Si0.5Ge0.5(100)-(2×1) with one Cl per dimer atom, etch step (*Si)SiCl3 → *SiCl + SiCl2(g) (SiCl2 leaving; once the site has reacted with 2 HCl), surface area of 1.22 nm² per cell by r²SCAN+rVV10 (remark: this method missed its lab check on desorption; includes the strain of a crowded layer; one random arrangement of the alloy) → E_rxn to the isolated products 1.47 eV, desorption energy (E_des) of the gas-phase product 0.34 eV
clean (101) face of TiO2 in the anatase structure, F atom (bonded to Ti of the surface) of reacted MoF6 (split into F5Mo (on O and Ti) and F (on Ti)), surface concentration Γ = 0.86 nm⁻² by HSE06 ΔSCF on r²SCAN+rVV10 geometries (remark: its lab check passed, but had no case like this; other products may be lower) → F 1s binding energy (referenced to the vacuum level of the adsorbate-free surface, calibrated to one measured line) 689.48 eV
amorphous InGaZnO4 of low density (4.75 g/cm³), Ga atom (with a share of the trapped electrons; neighbours O at 1.80 and 1.93 Å; nearest metal In at 2.66 Å; 1.65 Å from the defect) at an O vacancy holding one H (charge -1; as H on metal; the missing O was bonded to 1 In and 2 Ga; nearest metals Ga at 1.6 Å, Ga at 1.8 Å, In at 2.3 Å, Zn at 3.2 Å and Zn at 3.2 Å) by LAK on r²SCAN geometries (remark: such values missed their lab check; a learned potential made the glass; metals trap two of the electrons, and in HSE06 such forms are almost never as stable as charge +1) → C_Q (e²qQ/h) of ⁷¹Ga 52.7 MHz, electric field gradient asymmetry parameter 0.71
amorphous indium zinc oxide with an atomic In:Zn ratio of 1:3, Zn atom (bonded to 4 O; 2.52 Å from the defect) at an O vacancy holding one H (charge +1; as H on metal; the missing O was bonded to 4 Zn; nearest metals Zn at 1.7 Å, Zn at 2.0 Å, Zn at 2.4 Å, Zn at 2.6 Å and Zn at 3.4 Å) by LAK on r²SCAN geometries (remark: such values missed their lab check; a learned potential made the glass; includes a lasting rearrangement of the glass) → nuclear quadrupole coupling constant C_Q of ⁶⁷Zn 25.6 MHz